Simulation summary

| formula | space group | system | theory | remark | energy of substitution [eV] |
|---|---|---|---|---|---|
| Rh$_{2}$LaP$_{2}$ | Cmme | Hf substituting for La, 1 in 6 | DFT (PBEsol) | - | 1.7 |
| ordered Sn$_{0.375}$Ge$_{0.375}$Si$_{0.25}$ | Pmm2 | As substituting for Si (next to 2 Ge and 2 Sn), 1 in 8 | vdW-DF-cx | doubtful | 0.0 |